DFT results

Formula; Symmetry; Method; Remark; net magnetic moment μ [μ_B/atom]
LiCrO2; P4/mmm; r²SCAN+U; -; 0.00
CaMgTe2; R-3m; r²SCAN+rVV10; -; 0.00
CaAgP; P6_3/mmc; r²SCAN+rVV10; -; 0.00
CaGaSnN3; R3m; r2SCAN; -; 0.00
BiBrF2; P-3m1; r²SCAN+rVV10; -; 0.00
LuRuH; P4/mmm; r²SCAN+rVV10; -; 0.00
NiInO3; R3; r²SCAN+U; -; 0.20
B2 RbCl; -; r2SCAN; -; 0.00
LiNbRhTl; F-43m; r2SCAN; -; 0.00
TbW4C4; I4/m; r2SCAN; 4f moments left out; 0.00
SrPbO2; R-3m; r2SCAN; -; 0.00
Ta3Mo2Se2; I4/mmm; vdW-DF3-opt2; -; 0.00
Hg3Cd3Sb2Br6; P-3m1; r²SCAN+rVV10; -; 0.00
Na2BaO2; P-3m1; r²SCAN+rVV10; -; 0.00
Tc6RuRh; Amm2; r2SCAN; -; 0.00
Hf(CN2)2; Pbcn; r2SCAN; -; 0.00